compound; symmetry; functional; remark; result
Sn2RhNi; P-3m1, #164; r²SCAN; metallic, and in good metals electrons carry most of the heat; "Pugh's ratio B/G 2.68; vl 4.68 km/s; vt 2.33 km/s; average elastic wave velocity vm 2.62 km/s; Debye temperature TD 297 K; minimum lattice thermal conductivity 0.75 W m-1 K-1"
GdKCs2Cl6; Fm-3m, #225; r2SCAN+rVV10; -; net magnetization 0.70 μB per atom
Pt2La3Si3; Cmcm, #63; r²SCAN; -; "lanthanum 5d density of states at the Fermi energy per eV per lanthanum atom 0.38; lanthanum 4f density of states at the Fermi energy per eV per lanthanum atom 0.058; platinum 5d density of states at the Fermi energy per eV per platinum atom 0.19; silicon 3p density of states at the Fermi energy per eV per silicon atom 0.34"
Ga2InBa2As4; C2/m, #12; r2SCAN+rVV10; -; "elastic constant C11 66.1 GPa; elastic constant C12 44.7 GPa; elastic constant C13 27.9 GPa; elastic constant C22 75.0 GPa; elastic constant C23 34.7 GPa; elastic constant C33 83.3 GPa"
Hg2PO3F; Ibam, #72; r²SCAN; -; r2SCAN gap without SOC 2.03 eV
Dy3Se4O12F; P63mc, #186; r²SCAN; -; "per-atom electron population of the occupied F(2p) states 5.6; occupied F 2p band center relative to the valence band maximum -3.84 eV"
Pa2O3Br4; C2/m, #12; r2SCAN+rVV10; -; "per-atom electron population of the occupied Pa(6d) states 1.7; occupied Pa 6d band center relative to the valence band maximum -3.56 eV; per-atom electron population of the occupied Pa(5f) states 1.5; occupied Pa 5f band center relative to the valence band maximum -2.46 eV; per-atom electron population of the occupied O(2p) states 4.4; occupied O 2p band center relative to the valence band maximum -3.32 eV"
InGa2Te4; I-42m; r2SCAN+rVV10; -; "average net Bader charge per In atom 0.79 e; average net Bader charge per Ga atom 0.58 e; average net Bader charge per Te atom -0.48 e"